Simulation summary

Within r2SCAN+rVV10, RbBaPuCl6 [P-31c] is found to have a calculated smallest direct gap of 1.13 eV and a calculated electronic band gap Eg with SOC included of 0.99 eV.
Within DFT-HSE06, BaSrInWO6 [C2/c] is found to have a calculated smallest direct gap of 1.65 eV.
Within DFT-HSE06, Na2CdSi2O6 [Pmn21] is found to have a calculated smallest direct gap of 4.80 eV and a calculated electronic band gap Eg with SOC included of 4.80 eV.
CsBrF2 [R-3m] was studied in DFT-r2SCAN, where its calculated smallest direct gap equals 3.82 eV.
BaSrTi2N4 [P4mm] was studied in DFT-HSE06, where its calculated smallest direct gap equals 1.98 eV and its calculated electronic band gap Eg with SOC included equals 1.83 eV.
Cs2NaMnO4 [P21/m] was studied in r2SCAN+U, where its calculated smallest direct gap equals 2.19 eV.
Within DFT-HSE06, NaBaMoF6 [P312] is found to have a calculated smallest direct gap of 4.43 eV.
MgV2O4 [Pbcm] was studied in DFT-HSE06, where its calculated smallest direct gap equals 2.73 eV.
NaBaZr2F11 [I41/a] was studied in DFT-HSE06, where its calculated smallest direct gap equals 8.25 eV and its calculated electronic band gap Eg with SOC included equals 8.25 eV.
Within GW (G0W0@r2SCAN), Sr4SnS5 [I4] is found to have a calculated smallest direct gap of 3.46 eV, a QP weight at the VBM of 0.78, a Z factor at the conduction band edge of 0.82, a calculated electronic band gap Eg with SOC included of 3.21 eV and a calculated smallest same-k valence-to-conduction gap with SOC of 3.41 eV.
C6H6Au2N4Sn [C2/c] was studied in DFT-HSE06, where its calculated smallest direct gap equals 2.80 eV, its calculated electronic band gap Eg with SOC included equals 2.61 eV and its calculated smallest same-k valence-to-conduction gap with SOC equals 2.62 eV.
CsRbKBi [F-43m] was studied in DFT-HSE06, where its calculated smallest direct gap equals 1.05 eV, its calculated electronic band gap Eg with SOC included equals 0.57 eV and its calculated smallest same-k valence-to-conduction gap with SOC equals 0.57 eV.
Within DFT-HSE06, K4TlBr5 [I4/m] is found to have a calculated smallest direct gap of 4.55 eV, a calculated electronic band gap Eg with SOC included of 4.07 eV and a calculated smallest same-k valence-to-conduction gap with SOC of 4.07 eV.
Within DFT-HSE06, Ba3Ge6O12N2 [P-3] is found to have a calculated smallest direct gap of 5.26 eV and a calculated electronic band gap Eg with SOC included of 4.97 eV.
Within DFT-HSE06, Cs2PCl7 [Fm-3m] is found to have a calculated smallest direct gap of 2.35 eV and a calculated electronic band gap Eg with SOC included of 1.85 eV.
NaLaSn2Se4 [P2/m] was studied in DFT-HSE06, where its calculated smallest direct gap equals 1.39 eV, its calculated electronic band gap Eg with SOC included equals 1.34 eV and its calculated smallest same-k valence-to-conduction gap with SOC equals 1.34 eV.
Within DFT-HSE06, CsSeO2Cl [P21/m] is found to have a calculated smallest direct gap of 3.26 eV and a calculated electronic band gap Eg with SOC included of 3.23 eV.
KCrZrS4 [Pm] was studied in DFT-HSE06, where its calculated smallest direct gap equals 1.98 eV.
Within DFT-r2SCAN, RbCrTeO6 [P312] is found to have a calculated smallest direct gap of 0.98 eV and a calculated electronic band gap Eg with SOC included of 0.92 eV.
Within DFT-HSE06, YIn(AsO4)2 [I-4m2] is found to have a calculated smallest direct gap of 4.50 eV and a calculated electronic band gap Eg with SOC included of 4.50 eV.
FrAcF4 [P4/mmm] was studied in DFT-HSE06, where its calculated smallest direct gap equals 7.51 eV, its calculated electronic band gap Eg with SOC included equals 7.09 eV and its calculated smallest same-k valence-to-conduction gap with SOC equals 7.21 eV.
Within DFT-HSE06, C10H18N2O6 [P21] is found to have a calculated smallest direct gap of 4.33 eV and a calculated electronic band gap Eg with SOC included of 4.33 eV.
Within DFT-HSE06, CsCrP2Se2S5 [C2] is found to have a calculated smallest direct gap of 2.88 eV.
CsLi2Br3 [Immm] was studied in r2SCAN+rVV10, where its calculated smallest direct gap equals 5.08 eV.